[PET-OMat-S (machine-learned potential)] M'-type yttrium orthotantalate, +2% equibiaxial strain in (010): energy relative to the unstrained structure = 9.813 meV atom⁻¹, average of the two in-plane principal stresses (tension taken as positive) = 6.014 GPa